Simulation summary

Q: What does PBEsol (partly with r²SCAN force constants) + T-matrix and Boltzmann transport give for a substitutional O impurity at the As site in zinc-blende BAs (O relaxes away from the ideal site, net defect charge +1, phonon scattering by carriers not included) (remark: the same calculation in r2SCAN missed its lab check on dopants that give free carriers; from a small supercell, whose images affect the defect strongly)?
A: The k_L (300 K, defect conc. 1e17 cm⁻³) is 1210 W m-1 K-1, the phonon thermal conductivity at 300 K and a defect density of 1 × 10¹⁸ cm⁻³ is 945 W m-1 K-1, the κ_L at 300 K with 1 × 10¹⁹ defects/cm³ is 349 W m-1 K-1 and the lattice heat conductivity for 1 × 10²⁰ defects per cubic centimetre at 300 K is 94.9 W m-1 K-1.

Q: What does r²SCAN + Boltzmann transport (3- and 4-phonon scattering) give for zinc-blende GaP in F-43m (remark: only informally compared with measurements)?
A: The isotopically pure lattice thermal conductivity at 300 K is 115 W m-1 K-1.

Task: estimate the HSE06 (partly with r²SCAN force constants) + T-matrix and Boltzmann transport result for P on O's site in bixbyite In2O3 in Ia-3 (charge +5, P relaxed off the site, like an interstitial beside a vacancy, no free-carrier scattering, 1e20 defects/cm³) (remark: the same calculation in r2SCAN missed its lab check on dopants that give free carriers; the defect's scattering is probably a little low; may not be converged in the phonon mesh; rough, as an atom is too loosely held to be harmonic).
Answer: phonon thermal conductivity at 300 K with defect-induced force-constant changes but no mass difference 5.67 W m-1 K-1

Task: estimate the HSE06 (partly with r²SCAN force constants) + T-matrix and Boltzmann transport result for an interstitial O atom in wurtzite AlN in P63mc (orientation-averaged, 1E20 defects/cm3, defect charge +1 e, 1 unpaired e⁻, free-carrier scattering not included) (remark: the same calculation in r2SCAN missed its lab check on dopants that give free carriers; the defect's scattering is probably a little low; leaves out scattering by the defect's spin or reorientation).
Answer: LTC at 300 K with a 20 nm boundary MFP 28.9 W m-1 K-1, LTC at 300 K with a 100 nm boundary MFP 60.9 W m-1 K-1 and LTC at 300 K with a 1000 nm boundary MFP 110 W m-1 K-1

Q: What does PBEsol (partly with r²SCAN force constants) + T-matrix and Boltzmann transport give for a substitutional Sn impurity at the In site in zinc-blende InP in F-43m (1×10²⁰ cm⁻³ of defects in the +1 charge state, neglecting phonon-carrier scattering) (remark: the same calculation in r2SCAN missed its lab check on dopants that give free carriers)?
A: The lattice thermal conductivity at 300 K with defect scattering from the mass difference only is 50.9 W m-1 K-1.

Q: What does HSE06 (partly with r²SCAN force constants) + T-matrix and Boltzmann transport give for In on Si's site in 4H-SiC in P63mc (4H polytype, hexagonal (h) Si site, charge -1, no free-carrier scattering, 1e20 defects/cm³, averaged over directions) (remark: the same calculation in r2SCAN missed its lab check on dopants that give free carriers; the defect's scattering is probably a little low; from a small supercell, whose images affect the defect strongly)?
A: The LTC at 300 K with a 20 nm boundary MFP is 26.4 W m-1 K-1, the LTC at 300 K with a 100 nm boundary MFP is 56.7 W m-1 K-1 and the LTC at 300 K with a 1000 nm boundary MFP is 91.5 W m-1 K-1.

Task: estimate the PBEsol (partly with r²SCAN force constants) + T-matrix and Boltzmann transport result for Sb on Si's site in β-Si3N4 in P63/m (charge -1, Sb relaxed off the site, like an interstitial beside a vacancy, no free-carrier scattering, averaged over directions) (remark: the same calculation in r2SCAN missed its lab check on dopants that give free carriers; the defect's scattering is probably a little low; rough, as it's largely extrapolated to long waves; this method makes the pure crystal's conductivity far too high).
Answer: 300 K lattice thermal conductivity at a defect density of 1E21 cm-3 17.6 W m-1 K-1

Task: estimate the HSE06 (partly with r²SCAN force constants) + T-matrix and Boltzmann transport result for interstitial H in wurtzite GaN in P63mc (charge +1, no free-carrier scattering, 1e20 defects/cm³) (remark: the same calculation in r2SCAN missed its lab check on dopants that give free carriers; the defect's scattering is probably a little low; rough, as an atom is too loosely held to be harmonic).
Answer: κ_L (⊥ c, 300 K) 109 W m-1 K-1 and lattice thermal conductivity along the c axis at 300 K 82.2 W m-1 K-1